B2GP-PLYP-D3(BJ)//ωB97X-D3(BJ) gives the gas-phase dissociative ionization e⁻ + Rh(cod) → Rh + cod⁺ + 2 e⁻ (cod: 1,5-cyclooctadiene) (remark: not checked against measurements; a ground state's spin is unsure; an atom's spin-orbit lowering may be too small) a 0 K thermochemical threshold energy of 11.64 eV.